Task: estimate the TASK result for an O atom in an interstitial position near the boundary between monoclinic HfO2(001) and amorphous SiO2 (z = 0.1 Å into a-SiO2 (z = 0 at interface 2), nearest bonded atoms 2 Si at q = 0 and 2 Si at q = -2) (remark: one site in one model; includes a wider rearrangement of the stack; the defect moves or rebonds away from this site; its depth differs with its charge; the same calculation in HSE06 missed its lab check).
Answer: height of the 0/-2 charge-state transition level above the valence band maximum of monoclinic HfO2 0.31 eV